Computed values

We ran r2SCAN ΔSCF on r2SCAN+rVV10 geometries on an S atom (bonded to H and C, and to Al of the surface; donating an H bond to F) of intact adsorbed EtSH on AlN (0001) face with adsorbed fluorine (F/top-layer Al atomic ratio = 0.75) (adsorbed at an areal density of 1.00/nm²) (remark: its lab check passed, but had no case like this; the slab has an unscreened polarization field; the slab's own field lowers the top's lines by roughly 0.55 eV against the substrate's; a bond of the surface opens) and found that its S 2p3/2 core-level binding energy (CLBE, from the surface's pre-adsorption vacuum level, aligned to one measured peak) is 169.90 eV.
When an S atom (bonded to 2 O, and to Mo of the surface) of intact adsorbed SO2 on adsorbate-free Mo (110) facet (adsorbed at an areal density of 0.89/nm²) is calculated with PBEsol ΔSCF on r2SCAN+rVV10 geometries (remark: at best metastable, as a reacted form is lower), the S 2p3/2 core-level binding energy relative to E_F (calibrated against one experimental peak) is 164.21 eV.
We ran PBEsol ΔSCF on r2SCAN+rVV10 geometries on an S atom (bonded to 2 C) of intact adsorbed thiophene on clean Ge(100)-p(2×2) with buckled dimers (adsorbed at an areal density of 0.78/nm²) (remark: its lab check passed, but had no case like this; less sure, as electrons probably drifted into a level that the hole pulls down) and found that its S 2p3/2 core-level binding energy (CLBE, from the surface's pre-adsorption vacuum level, aligned to one measured peak) is 167.56 eV.
We ran PBEsol ΔSCF on r2SCAN+rVV10 geometries on an S atom (bonded to 4 F, and to Ir of the surface) of intact adsorbed SF4 on (2×2) phase of fcc-site O on Ir(111) at 1/4 ML coverage (adsorbed at an areal density of 0.98/nm²) (remark: its lab check passed, but had no case like this; at best metastable, as a reacted form is lower) and found that its S 2p3/2 core-level binding energy relative to E_F (calibrated against one experimental peak) is 168.08 eV.